First-principles data

According to WC, neutral interstitial Li (Li_i) in O3-LiCoO2 (28-atom host supercell, chemical potentials taken from the elemental phases) (remark: doubtful: it includes the strain energy of another functional's geometry) has a ΔE_f of 1.5 eV.